Computed values

Formula, System, Method, Remark, Result
surface reaction RuHOF3* + H* ⟶ RuOF3* + H2* on the Ru(0001) slab, -, harmonic transition-state theory on rev-vdW-DF2, this method missed its lab check on barriers; further bonds break past the saddle, "200 °C forward rate constant per site at unit coverages, log10(k/s⁻¹) 5.3; 300 °C forward rate constant per site at unit coverages, log10(k/s⁻¹) 6.9; 400 °C forward rate constant per site at unit coverages, log10(k/s⁻¹) 8.1; log10 kb (s⁻¹ per site, unit coverages) at 300 °C 8.6"
the reaction CCH2OH* → CCHOH* + H* on Ir(111), -, harmonic transition-state theory on optB88-vdW//rev-vdW-DF2, the same calculation in rev-vdW-DF2 missed its lab check on barriers, "log10 k_fwd (s⁻¹) at 200 °C 7.1; log10 k_fwd (s⁻¹) at 300 °C 8.0; log10 k_fwd (s⁻¹) at 400 °C 8.6; log10 kb (s⁻¹ per site, unit coverages) at 300 °C 5.8"
reaction SiCl2OH* → SiCl2* + OH* on Mo/Si-terminated tetragonal MoSi2(110), -, harmonic transition-state theory on r²SCAN+rVV10//rev-vdW-DF2, the same calculation in rev-vdW-DF2 missed its lab check on barriers, "log10 k_fwd (s⁻¹) at 200 °C 5.9; log10 k_fwd (s⁻¹) at 300 °C 7.0; log10 k_fwd (s⁻¹) at 400 °C 7.8; log10 kb (s⁻¹ per site, unit coverages) at 300 °C 11.5"
decomposition step of surface-bound cyclic CH2CH2CH2CHCH to cyclic CH2CH2CHCHCH plus adsorbed H on Mo(111), -, harmonic transition-state theory on rev-vdW-DF2, this method missed its lab check on barriers, "log10 k_fwd (s⁻¹) at 200 °C 11.3; log10 k_fwd (s⁻¹) at 300 °C 11.6; log10 k_fwd (s⁻¹) at 400 °C 11.8; log10 kb (s⁻¹ per site, unit coverages) at 300 °C 7.8; log10 of the reaction probability per gas-surface collision at 300 °C 0.0"
the reaction Rh(C2H4)2(acac)* → Rh(C2H4)(acac)* + C2H4* on Rh(111), acac: acetylacetonate, harmonic transition-state theory on rev-vdW-DF2, this method missed its lab check on barriers; it probably has a faster way to split; DFT didn't follow the whole path, "log10 k_fwd (s⁻¹) at 200 °C 9.3; log10 k_fwd (s⁻¹) at 300 °C 10.0; log10 k_fwd (s⁻¹) at 400 °C 10.4; log10 kb (s⁻¹ per site, unit coverages) at 300 °C 6.7; log10 of the reaction probability per gas-surface collision at 300 °C 0.0"
the reaction SiOH* → OH* + Si* on Si-terminated Mo3Si(110), -, harmonic transition-state theory on RPBE//rev-vdW-DF2, -, "log10 k_fwd (s⁻¹) at 200 °C 6.5; log10 k_fwd (s⁻¹) at 300 °C 7.5; log10 k_fwd (s⁻¹) at 400 °C 8.3; log10 kb (s⁻¹ per site, unit coverages) at 300 °C 7.9"
cyclo[CH(SiH2)CHCHCHCH]* → cyclo[CH(SiH)CHCHCHCH]* + H* on Ni-terminated δ-Ni2Si(100) (axes b < a < c), -, harmonic transition-state theory on optB88-vdW//rev-vdW-DF2, the same calculation in rev-vdW-DF2 missed its lab check on barriers, "log10 k_fwd (s⁻¹) at 200 °C 10.6; log10 k_fwd (s⁻¹) at 300 °C 11.2; log10 k_fwd (s⁻¹) at 400 °C 11.5; log10 kb (s⁻¹ per site, unit coverages) at 300 °C 12.0"
dissociation of adsorbed N2H4 into adsorbed NH2NH and H on W(110), -, harmonic transition-state theory on rev-vdW-DF2, this method missed its lab check on barriers, "log10 k_fwd (s⁻¹) at 200 °C 8.9; log10 k_fwd (s⁻¹) at 300 °C 9.6; log10 k_fwd (s⁻¹) at 400 °C 10.2; log10 kb (s⁻¹ per site, unit coverages) at 300 °C -2.7; log10 of the reaction probability per gas-surface collision at 300 °C 0.0"
the reaction cyclo[C(CH3)(SiI3)CHCHCHCH]* → cyclo[C(CH3)(SiI2)CHCHCHCH]* + I* on Si-terminated PtSi(011) (axes b < a < c), -, harmonic transition-state theory on rev-vdW-DF2, this method missed its lab check on barriers, "log10 k_fwd (s⁻¹) at 200 °C 7.7; log10 k_fwd (s⁻¹) at 300 °C 8.7; log10 k_fwd (s⁻¹) at 400 °C 9.4; log10 kb (s⁻¹ per site, unit coverages) at 300 °C -6.6; log10 of the reaction probability per gas-surface collision at 300 °C 0.0"
dissociation of adsorbed COOH into CO2* and H* on Al-terminated Al3Ti(110), -, harmonic transition-state theory on RPBE//rev-vdW-DF2, further bonds break past the saddle, "log10 k_fwd (s⁻¹) at 200 °C 4.6; log10 k_fwd (s⁻¹) at 300 °C 6.0; log10 k_fwd (s⁻¹) at 400 °C 7.0; log10 kb (s⁻¹ per site, unit coverages) at 300 °C 5.1"
dissociation of adsorbed MoO2NCl into adsorbed MoO2N and Cl on Mo/N-terminated β-Mo2N(001), -, harmonic transition-state theory on rev-vdW-DF2, this method missed its lab check on barriers, "log10 k_fwd (s⁻¹) at 200 °C 11.5; log10 k_fwd (s⁻¹) at 300 °C 11.7; log10 k_fwd (s⁻¹) at 400 °C 11.9; log10 kb (s⁻¹ per site, unit coverages) at 300 °C 9.3"
reaction cyclo[CCH2CHCHCHCHCHCH]* → CH2CCHCHCHCHCHCH* on Al-terminated θ-CuAl2(001), -, harmonic transition-state theory on RPBE//rev-vdW-DF2, -, "log10 k_fwd (s⁻¹) at 200 °C 0.4; log10 k_fwd (s⁻¹) at 300 °C 2.7; log10 k_fwd (s⁻¹) at 400 °C 4.3; log10 kb(300 °C) in s⁻¹, backward reaction -3.5"
reaction Al(C2H5)2* + Ta(CH3)3Cl2* → Al(C2H5)2Cl* + Ta(CH3)3Cl* on the Al-terminated Al3Ta(110) surface, -, harmonic transition-state theory on RPBE//rev-vdW-DF2, "an adsorbed state has a lower form, perhaps behind a barrier; a lower minimum lies just before the saddle", "200 °C forward rate constant per site at unit coverages, log10(k/s⁻¹) 7.3; 300 °C forward rate constant per site at unit coverages, log10(k/s⁻¹) 7.6; 400 °C forward rate constant per site at unit coverages, log10(k/s⁻¹) 7.8"
"loss of one F atom from adsorbed AlClF to the Al/Ir-terminated IrAl(110) surface, leaving AlCl* and F*", -, harmonic transition-state theory on r²SCAN+rVV10//rev-vdW-DF2, the same calculation in rev-vdW-DF2 missed its lab check on barriers, "log10 k_fwd (s⁻¹) at 200 °C 2.2; log10 k_fwd (s⁻¹) at 300 °C 4.1; log10 k_fwd (s⁻¹) at 400 °C 5.4; log10 kb (s⁻¹ per site, unit coverages) at 300 °C 11.5"
surface step NH3* + Cl* → NH2* + HCl* on the Al/Ni-terminated (110) face of NiAl, -, harmonic transition-state theory on optB88-vdW//rev-vdW-DF2, the same calculation in rev-vdW-DF2 missed its lab check on barriers, "200 °C forward rate constant per site at unit coverages, log10(k/s⁻¹) -1.6; 300 °C forward rate constant per site at unit coverages, log10(k/s⁻¹) 0.8; 400 °C forward rate constant per site at unit coverages, log10(k/s⁻¹) 2.4; log10 kb (s⁻¹ per site, unit coverages) at 300 °C 9.6"
surface step Ti(NH)F3* + H* → Ti(NH)F2* + HF* on the N/Ti-terminated (100) face of TiN, -, harmonic transition-state theory on r²SCAN+rVV10//rev-vdW-DF2, "the same calculation in rev-vdW-DF2 missed its lab check on barriers; freeing the products takes more than this barrier; only an estimate, as no saddle converged; a reactant or product has no intact minimum", "200 °C forward rate constant per site at unit coverages, log10(k/s⁻¹) -8.3; 300 °C forward rate constant per site at unit coverages, log10(k/s⁻¹) -4.5; 400 °C forward rate constant per site at unit coverages, log10(k/s⁻¹) -1.8"
the reaction SiF* → F* + Si* on Si-terminated C54-TiSi2(111) precovered with 8.8 Si per nm², 1.36 nm² cell, harmonic transition-state theory on r²SCAN+rVV10//rev-vdW-DF2, the same calculation in rev-vdW-DF2 missed its lab check on clean surfaces' barriers, "log10 k_fwd (s⁻¹) at 200 °C 0.0; log10 k_fwd (s⁻¹) at 300 °C 2.3; log10 k_fwd (s⁻¹) at 400 °C 3.8; log10 kb (s⁻¹ per site, unit coverages) at 300 °C 3.5"
"loss of one I atom from adsorbed AlI3 to the Al/Co-terminated CoAl(110) surface, leaving AlI2* and I*", -, harmonic transition-state theory on optB88-vdW//rev-vdW-DF2, the same calculation in rev-vdW-DF2 missed its lab check on barriers; an adsorbate has partly split; it probably has a faster way to split, log10 k_fwd (s⁻¹) at 200 °C 11.5; log10 k_fwd (s⁻¹) at 300 °C 11.7; log10 k_fwd (s⁻¹) at 400 °C 11.8
SiH2N(C(CH3)(NCH3))(CH3)* → SiHN(C(CH3)(NCH3))(CH3)* + H* on the Co(0001) surface, -, harmonic transition-state theory on r²SCAN+rVV10//rev-vdW-DF2, the same calculation in rev-vdW-DF2 missed its lab check on barriers, "log10 k_fwd (s⁻¹) at 200 °C 8.5; log10 k_fwd (s⁻¹) at 300 °C 9.3; log10 k_fwd (s⁻¹) at 400 °C 9.8; log10 kb (s⁻¹ per site, unit coverages) at 300 °C 8.4"
the reaction Al(C2H5)(Cp)* → Al(Cp)* + C2H5* on Al/Rh-terminated RhAl(110), -, harmonic transition-state theory on optB88-vdW//rev-vdW-DF2, the same calculation in rev-vdW-DF2 missed its lab check on barriers, "log10 k_fwd (s⁻¹) at 200 °C 4.0; log10 k_fwd (s⁻¹) at 300 °C 5.7; log10 k_fwd (s⁻¹) at 400 °C 6.9; log10 kb (s⁻¹ per site, unit coverages) at 300 °C 5.5"
the reaction BO* → B* + O* on Ru/Si-terminated CsCl-type RuSi(110), -, harmonic transition-state theory on r²SCAN+rVV10//rev-vdW-DF2, the same calculation in rev-vdW-DF2 missed its lab check on barriers; the surface itself rearranges, "log10 k_fwd (s⁻¹) at 200 °C -12.1; log10 k_fwd (s⁻¹) at 300 °C -7.9; log10 k_fwd (s⁻¹) at 400 °C -5.0; log10 kb (s⁻¹ per site, unit coverages) at 300 °C 3.3"